| compound | symmetry | method | ε′(633 nm) | imaginary part of the dielectric constant at a wavelength of 633 nm |
|---|---|---|---|---|
| Y6As5Se | C2/m | r2SCAN | 10 | 6.9 |
| Pd3AuZn8 | C2/m | r2SCAN | -6.6 | 9.3 |
| Ag5AuZn6 | Cmmm | r2SCAN | -11 | 4.9 |
| Ag5ZnIn | P4/mmm | r2SCAN | -17 | 4.3 |
| Y4PdSe3 | Cmmm | r2SCAN | 2.8 | 7.0 |
| Sc4NiC2Bi | P-6m2 | r2SCAN | 7.0 | 16 |
| RhPt2B | Pmmn | r2SCAN | -11 | 17 |
| BaCa2LaPd | P4/mmm | r2SCAN | -4.1 | 13 |
| HfFe4B | P6/mmm | r2SCAN | -0.49 | 26 |
| Ba2RhPdBi4 | Amm2 | r2SCAN+rVV10 | -1.2 | 14 |
| La2PdAu3In4 | P-4m2 | r2SCAN | -8.2 | 14 |
| MoNi4Pd3 | I4/mmm | r2SCAN | -14 | 35 |
| CaPdSn6 | Amm2 | r2SCAN | -20 | 28 |
| Sr4Pd3In | Pmm2 | r2SCAN | -3.7 | 13 |
| In15GaBi4 | P4/mmm | r2SCAN+rVV10 | -29 | 24 |
| Ta5Ga2Al | I4/mcm | r2SCAN | 4.8 | 21 |
| Mg2Ir5SiB2 | P4/mbm | r2SCAN | 8.2 | 14 |
| Ir6Ga5Al | Immm | r2SCAN | 2.8 | 16 |
| Ca2Pd2Zn3 | C2/m | r2SCAN | -12 | 8.1 |
| Mg2PdPt | Fm-3m | r2SCAN | -11 | 12 |
| TiTaGaC | P63mc | r2SCAN | 4.6 | 19 |
| Zr3NiPd2Zn3 | P-62m | r2SCAN | -2.2 | 26 |
| TiCu4ZnAl2 | P4/mmm | r2SCAN | -2.9 | 21 |
| TiRu3P2 | Pmc21 | r2SCAN | 9.4 | 35 |
| CeCoGa | C2/m | r2SCAN | 7.6 | 20 |
| Sr5Zn4Ga | P4/mmm | r2SCAN | -7.8 | 13 |
| Mg3Ag4Ga4 | C2/m | r2SCAN | -14 | 28 |
| ScIr2Si | Cmcm | r2SCAN | 5.5 | 15 |
| Pd2RhTe2 | Ibam | r2SCAN | -0.22 | 23 |
| AgAu6Al2 | Amm2 | r2SCAN | -17 | 17 |
| Y2Rh5AgGe2 | P4/mbm | r2SCAN | -4.4 | 25 |
| V4MoMn | P4/mmm | r2SCAN | -0.08 | 31 |